DFT results

Crystal	Symmetry	System	Theory	²⁷Al CQ [MHz]	Spin-up minus spin-down electron count in the atom's Voronoi cell [electrons]
wurtzite AlN	P63mc	Tc on Al's site, charge -2, spin 2, about Cs symmetry, nucleus: Al with 4 N at 1.82 to 1.91 Å, 3.33 Å from the atom with the most spin, mean of 2 alike	PBEsol on HSE06 geometries	-5.14	0.013
θ-Al2O3	C2/m	N on O's site next to a vacancy of Al, charge -3, spin 1/2, on the Al site with 4 O at a mean 1.77 Å and the O site with 3 Al at a mean 1.83 Å, about Cs symmetry, nucleus: Al with 6 O at 1.80 to 2.08 Å, part of the defect, 6.52 Å from the atom with the most spin	PBEsol on HSE06 geometries	-11.9	0.000